DFT results

Formula & Case & Functional & Remark & Result \\
\hline
wurtzite ZnO & copper–sulfur defect pair (Cu$_{Zn}$–S$_{O}$), charge 0, spin 1/2, about Cs symmetry, nucleus: Zn with 3 O at 1.96 Å and 1 S at 2.25 Å, 3.66 Å from the atom with the most spin, mean of 2 alike & HSE06 & - & quadrupole coupling constant of ⁶⁷Zn 8.21 MHz; asymmetry parameter of the electric-field-gradient (EFG) tensor 0.34; Voronoi atomic spin population ρ 0.002 electrons; net s-electron spin within the atom's projector augmented-wave sphere -0.001 electrons; integrated p spin density inside the atomic PAW sphere -0.001 electrons; d-orbital spin population in the atom's PAW sphere 0.001 electrons \\
normal Al-O bond close to the amorphous Al$_{2}$O$_{3}$/SnO(001) interface & 0.4 Å into the amorphous Al2O3 from interface 1, total charge 0, reaction: Al-O + H2O → Al-OH + H-O & r2SCAN+rVV10 & one path at one site in one model; may include a change elsewhere in the stack; not checked against measurements & activation barrier in the forward direction 0.28 eV; barrier height for the reverse reaction 1.17 eV; ΔE$_{rxn}$ -0.89 eV \\